First-principles data

Compound & System & Theory & Remark & Proportion of C 2p character in the extra electron's orbital in the optimised anion structure [%] & Proportion of B 2p character in the extra electron's orbital in the optimised anion structure [%] & Proportion of H 1s character in the extra electron's orbital in the optimised anion structure [%] & Fraction of the relaxed anion's excess-electron orbital outside the occupied free-atom shells [%] & rms radius of the added electron's orbital at the anion equilibrium geometry [Å] \\
\hline
gaseous BMe2Ph & name: dimethyl(phenyl)borane & ωB97M-V//ωB97X-D3(BJ) & more diffuse functions might bind the anion more & 62 & 26 & 6 & 6 & 2.4 \\